Calculated properties

Crystal, Symmetry, Functional, Theoretical density [g/cm³], Formation energy ΔEcp relative to the most competing phases [meV atom⁻¹], Atomisation energy per atom [eV/atom], Density of states at the Fermi level [per eV per atom]
Co6PdPt, P-6m2, r²SCAN, 11.39, 8, 4.82, 0.44